DFT results

| formula | system | functional | remark | harmonic wavenumber [cm-1] | anharmonic wavenumber (Morse estimate) [cm-1] | harmonic wavenumber with D in place of H [cm-1] |
|---|---|---|---|---|---|---|
| clean (100) face of silicon with p(2×2)-ordered buckled dimers | band of the antisymmetric C-H stretch of CH3 bonded to N (the lower in wavenumber of 2 such; one mode per cell) at the reacting site after the step Hf(NEtMe)4 → Hf(NEtMe)3* + NEtMe*, lateral cell size 1.2 nm² | r²SCAN+rVV10 | the product may have lower forms | 3007 | 2873 | 2227 |